1. CaNi2Sn2 (P4/nmm): r2SCAN ΔHf -0.40 eV per atom
2. TlFeO₂ (I4̄2d, #122): r²SCAN+U ΔHf -1.32 eV per atom
3. BaNbS₂ (P2/c, #13): r2SCAN ΔHf -1.50 eV per atom
4. KCoSe₂ (I4̄2d, #122): r²SCAN+rVV10 ΔHf -0.68 eV per atom
5. Lu₂ZrWO₈ (I4̄2m, #121): r2SCAN ΔHf -3.33 eV per atom
6. CaLuCuS₃ (R3m, #160): HSEsol ΔHf -1.82 eV per atom
7. Na₂MnO₃ (C2/m, #12): PBE ΔHf -1.72 eV per atom
8. Mn₂GeAs (P6̄m2, #187): r2SCAN ΔHf -0.29 eV per atom
9. BaGeN₂ (I4̄2d, #122): r2SCAN ΔHf -0.63 eV per atom
10. CsAgTe (Pnma): r2SCAN ΔHf -0.73 eV per atom
11. RbK2AlF6 (Fm-3m): HSE06 ΔHf -3.23 eV per atom
12. Ca₅Pd₃Sb₂ (R3̄m, #166): r²SCAN+rVV10 ΔHf -0.81 eV per atom
13. ThS2 (P-3m1): r²SCAN+rVV10 ΔHf -2.12 eV per atom; vs measured: ThS2 (orthorhombic, Pnma): formation enthalpy = -627 kJ/mol, or -2.17 eV/atom
14. LiCrGe₂O₆ (R3, #146): r2SCAN ΔHf -2.01 eV per atom
15. Ca₅PtCd₂ (Fmmm, #69): r2SCAN ΔHf -0.49 eV per atom
16. potassium tetrafluorocuprate(II) (P2₁/c, #14): r2SCAN ΔHf -2.53 eV per atom